Simulation summary

An O atom (bonded to 2 In and 2 Ga at 1.88 to 2.24 Å) in low-density amorphous InGaZnO4 (5.53 g/cm³) (defect-free, melt-quenched sample 8) was studied in HSE06 on r²SCAN geometries (remark: such values missed their lab check; a learned potential made the glass), where its ¹⁷O quadrupolar coupling constant C_Q equals 2.54 MHz.